Simulation summary

Crystal & Space group & System & Theory & Remark & Formation energy [eV] \\
\hline
Ga$_8$PAs$_7$ & Fmm2 & neutral phosphorus antisite on the arsenic site (site 1 of 3), relative to the pure elements, supercell of 32 atoms & optPBE-vdW & doubtful: it includes the strain energy of another functional's geometry & -0.26 \\
LaScRhSi$_2$ & I$\bar{4}$m2 & neutral rhodium monovacancy, relative to the pure elements, supercell of 25 atoms & DFT-PBEsol & - & 2.73 \\
Mg$_3$ZrPd$_4$ & P4/mmm & neutral zirconium antisite on the palladium site (8-fold site), relative to the pure elements, supercell of 32 atoms & DFT-PBEsol & - & 2.86 \\
CaCr$_2$B$_6$ & Immm & neutral chromium monovacancy, relative to the pure elements, supercell of 27 atoms & hybrid DFT (HSE06) & doubtful: it includes the strain energy of another functional's geometry & 2.17 \\
Zr2Ti6Si7Ge & Cm & neutral Zr-on-Ti antisite (site 5 of 5), 32-atom cell, from the pure elements & DFT (LDA) & doubtful: it includes the strain energy of another functional's geometry & -0.56 \\
LaYPd$_5$Ga$_2$ & P4/mmm & neutral lanthanum antisite on the yttrium site, relative to the pure elements, supercell of 36 atoms & PET-OMat-S (machine-learned potential) & - & -0.12 \\
BaPtZn & P6$_3$/mmc & neutral platinum monovacancy, relative to the pure elements, supercell of 24 atoms & hybrid DFT (HSE06) & doubtful: it includes the strain energy of another functional's geometry & 2.04 \\
ZrVPt6 & P4/mmm & neutral Pt vacancy (next to 8 Pt and 4 Zr), 32-atom cell, from the pure elements & DFT (r2SCAN) & - & 1.82 \\